Computed values

HISS run on Ag4SnSiS6 (space group Cm), +1.5% shear, axes [100] and [010] finished: calculated smallest direct gap = 1.653 eV, energy relative to the unstrained cell = 0.280 meV/atom, shear stress = 0.264 GPa
r²SCAN run on CsPbInCl6 (space group P312), biaxial ε∥ = -1.5%, (0001) plane finished: calculated smallest direct gap = 4.050 eV
LC-ωPBE run on C7H9NO6S (space group P-1) finished: calculated smallest direct gap = 9.583 eV
HSE run on NiAs-type BaO, at a pressure of 8 GPa finished: calculated smallest direct gap = 3.801 eV [expt.: BaO (NaCl type, Fm-3m) at ambient pressure: smallest direct gap = 3.98 eV (single crystal, 2 K, direct gap at X point)]
HSE run on Pb4SnSe2Te3 (space group Imm2), biaxial ε∥ = +1.5%, (010) plane finished: calculated smallest direct gap = 0.840 eV, energy relative to the unstrained cell = 3.042 meV/atom, mean in-plane stress, positive in tension = 1.097 GPa
GGA-PBEsol run on Pb5S2SeTe2 (space group I4mm) finished: calculated smallest direct gap = 0.460 eV
r²SCAN run on Mg8SeTe7 (space group Pmm2) finished: calculated smallest direct gap = 2.834 eV
PBEsol+D3 run on TlSeS (space group P2_1/c) (remark: doubtful: the cell's symmetry or starting geometry may have kept it from a lower structure) finished: calculated smallest direct gap = 0.764 eV
r²SCAN run on Li2CaPbCl6 (space group R3) finished: calculated smallest direct gap = 4.538 eV
HSE run on A-type Y2O3 (space group P-3m1), -2% uniaxial deformation along [11-20] finished: calculated smallest direct gap = 6.064 eV, hole mass (harmonic mean over directions) = 0.897 m_e, energy relative to the unstrained cell = 1.214 meV/atom, uniaxial stress, positive in tension = -1.405 GPa [expt.: unstrained Y2O3 (Ia-3): band gap = 5.6 eV (approximate value)]
TPSSh run on InGaAlSb3 (space group Cm), +3% uniaxial deformation along [001], cell otherwise fixed finished: calculated smallest direct gap = 0.673 eV
BLYP run on Al4AsSb3 (space group Cm), with the lattice vectors of Al4PSb3 finished: calculated smallest direct gap = 0.445 eV